Simulation summary

## HfZrCN in P3m1, W replacing Hf (next to 6 C), on 1 of 8 sublattice sites
optPBE-vdW results
remark: doubtful: it includes the strain energy of another functional's geometry
substitution energy E$_{sub}$: 1.56 eV